Simulation summary

| Formula | Symmetry | System | Functional | Result |
|---|---|---|---|---|
| trigonal H$_{2}$Cd$_{2}$O$_{3}$ | No. 164 | - | SevenNet-l3i5+D3(BJ) (machine-learned potential) | volume 11 Å³/atom |
| orthorhombic Pd$_{2}$Se$_{3}$ | No. 63 | sheet, 2L | LDA | theoretical smallest direct gap 0.549 eV |
| tetragonal Ti$_{2}$Ge | No. 129 | $\mathrm{H_{i}}^{0}$ center, 24-site supercell | r2SCAN | density of states within about 0.4 eV of the Fermi level 0.797 states/eV per atom |
| Ti2Sn3Se10 | C2/m | sheet, 2 layers | HSE06+D3(BJ) | work function 6.1 eV |